Calculated properties

L12 MgPt3, neutral vacancy on the Mg sublattice (V_Mg), in the platinum-rich limit, using a cell of 32 atoms | DFT-r2SCAN | defect formation enthalpy ΔHf 0.71 eV
Mg2Pd3As2 (C2/m, No. 12), neutral antisite Pd on the Mg sublattice (Pd_Mg), 28 atoms per supercell, pure elements as reference | MACE-MPA-0 (machine-learned potential) (remark: doubtful: it relaxed to a cell whose proportions differ from the given one's by over 8%) | defect formation enthalpy ΔHf 0.89 eV
Zr3NbSi4C8 (Pm, No. 6), neutral vacancy on the Si sublattice (V_Si) (site 4 of 4), 32 atoms per supercell, pure elements as reference | r²SCAN+SOC | defect formation enthalpy ΔHf 3.90 eV
PdAu2Sn2 (C2/c, No. 15), neutral vacancy on the Au sublattice (V_Au), 30 atoms per supercell, pure elements as reference | DFT-r2SCAN | defect formation enthalpy ΔHf 0.25 eV
HfTeHI (R3m, No. 160), neutral vacancy on the I sublattice (V_I), 28 atoms per supercell, pure elements as reference | r²SCAN+D3(BJ)-ATM | defect formation enthalpy ΔHf 2.97 eV
ordered HfS0.25Se1.5Te0.25 (P3m1, No. 156), neutral vacancy on the Se sublattice (V_Se) (site 5 of 6), 36 atoms per supercell, pure elements as reference | MS-PBEl (remark: doubtful: it includes the strain energy of another functional's geometry) | defect formation enthalpy ΔHf 3.33 eV
ordered GaP0.375As0.5Sb0.125 (Pm, No. 6), neutral antisite P on the As sublattice (P_As) (site 3 of 4), 32 atoms per supercell, pure elements as reference | DFT-HSE06 (remark: doubtful: it includes the strain energy of another functional's geometry) | defect formation enthalpy ΔHf -0.08 eV
RbK2SbBr6 (R3), neutral Sb vacancy, 40-atom cell, from the pure elements | r²SCAN+D3(BJ) | defect formation enthalpy ΔHf 5.15 eV
Ta2W3MoN6 (P3m1), neutral N vacancy (next to 4 W), 48-atom cell, from the pure elements | DFT-r2SCAN | defect formation enthalpy ΔHf 0.91 eV
PdCu4 (C2/m, No. 12), neutral vacancy on the Pd sublattice (V_Pd), in the palladium-rich limit, using a cell of 30 atoms | r²SCAN+D3(BJ)-ATM | defect formation enthalpy ΔHf 1.60 eV
Zr8CN7 (P4/mmm, No. 123), neutral vacancy on the N sublattice (V_N) (site 3 of 4), 32 atoms per supercell, pure elements as reference | DFT-HSE06 (remark: doubtful: it includes the strain energy of another functional's geometry) | defect formation enthalpy ΔHf 3.44 eV
SbBrCl3 (P1), neutral Cl-on-Br antisite (site 1 of 2), 30-atom cell, from the pure elements | r²SCAN+D3(BJ) | defect formation enthalpy ΔHf -0.25 eV
ordered RuGe0.5Si0.5 (Fm-3m, No. 225), neutral antisite Ge on the Ru sublattice (Ge_Ru), 32 atoms per supercell, pure elements as reference | OFR2 (remark: doubtful: it includes the strain energy of another functional's geometry) | defect formation enthalpy ΔHf 4.29 eV
Sr2PdGa3 (P-6m2, No. 187), neutral antisite Ga on the Pd sublattice (Ga_Pd), 24 atoms per supercell, pure elements as reference | PET-OMat-S (machine-learned potential) | defect formation enthalpy ΔHf 0.61 eV
Pd5HgP (P4/mmm, No. 123), neutral vacancy on the Hg sublattice (V_Hg), 28 atoms per supercell, pure elements as reference | r²SCAN+SOC | defect formation enthalpy ΔHf 2.31 eV
Hf4SnAsN2 (P-6m2), neutral Hf-on-Sn antisite, 32-atom cell, from the pure elements | DFT-r2SCAN (remark: doubtful) | defect formation enthalpy ΔHf 0.48 eV
LiFeO3 (P1, No. 1), neutral vacancy on the Fe sublattice (V_Fe) (site 2 of 2), 30 atoms per supercell, pure elements as reference | DFT-PBEsol (remark: not the ground state) | defect formation enthalpy ΔHf 8.09 eV
Pt7Cu5 (Pmm2, No. 25), neutral interstitial H (H_i), in the copper-rich limit, using a cell of 36 atoms | DFT-HSE06 (remark: doubtful: it includes the strain energy of another functional's geometry) | defect formation enthalpy ΔHf 0.22 eV
GaAl2PSb2 (P1, No. 1), neutral antisite P on the Sb sublattice (P_Sb) (site 2 of 4), 24 atoms per supercell, pure elements as reference | r²SCAN+D3(BJ) (remark: doubtful: it includes the strain energy of another functional's geometry) | defect formation enthalpy ΔHf -0.75 eV
BaIn4Sb2 (C2/m, No. 12), neutral vacancy on the In sublattice (V_In) (6-fold site), 28 atoms per supercell, pure elements as reference | DFT-HSE06 (remark: doubtful: it includes the strain energy of another functional's geometry) | defect formation enthalpy ΔHf 0.42 eV
Ba2TiNbO6 (Fm-3m, No. 225), neutral vacancy on the Ba sublattice (V_Ba), 40 atoms per supercell, pure elements as reference | r²SCAN+SOC | defect formation enthalpy ΔHf 4.03 eV
Sc2In3AlN6 (Pmm2, No. 25), neutral antisite Sc on the In sublattice (Sc_In) (site 3 of 3), 48 atoms per supercell, pure elements as reference | DFT (LDA) (remark: doubtful: it includes the strain energy of another functional's geometry) | defect formation enthalpy ΔHf -4.76 eV
YAg4Al8 (C2/m), neutral Ag vacancy, 26-atom cell, from the pure elements | DFT (LDA) (remark: doubtful: it includes the strain energy of another functional's geometry) | defect formation enthalpy ΔHf 0.66 eV
MgZnMo2N4 (P-3m1), neutral Mo vacancy, 32-atom cell, from the pure elements | DFT-PBEsol | defect formation enthalpy ΔHf 6.91 eV
Tl2InBiBr6 (R3), neutral H interstitial, 30-atom cell, from the pure elements | DFT-PBEsol | defect formation enthalpy ΔHf 1.40 eV
Hf2ZrGeO8 (I-42m), neutral F interstitial, 24-atom cell, from the pure elements | DFT-r2SCAN | defect formation enthalpy ΔHf 0.95 eV
glaserite-type Rb1.5Na0.5RuO4, neutral vacancy on the O sublattice (V_O) (2-fold site), 42 atoms per supercell, pure elements as reference | DFT-HSE06 (remark: doubtful: it includes the strain energy of another functional's geometry) | defect formation enthalpy ΔHf 1.66 eV
CaMnRhP2 (I-4m2), neutral Mn-on-P antisite, 25-atom cell, from the pure elements | DFT-PBEsol (remark: doubtful) | defect formation enthalpy ΔHf 2.97 eV
La14InSn (P4/mmm, No. 123), neutral In self-interstitial (In_i), 32 atoms per supercell, pure elements as reference | DFT-PBEsol | defect formation enthalpy ΔHf 0.39 eV
Ba4BiSe2 (I41/amd), neutral Se vacancy, 28-atom cell, from the pure elements | DFT-PBEsol | defect formation enthalpy ΔHf 4.36 eV
ordered Sc0.25In0.25Al0.5N (Pmm2, No. 25), neutral vacancy on the N sublattice (V_N) (site 1 of 4), 32 atoms per supercell, pure elements as reference | PET-OMAD-S (machine-learned potential) | defect formation enthalpy ΔHf 2.60 eV
Y2Sc4InN7 (Imm2), neutral N vacancy (site 4 of 7), 28-atom cell, from the pure elements | PET-OMat-S (machine-learned potential) | defect formation enthalpy ΔHf 3.58 eV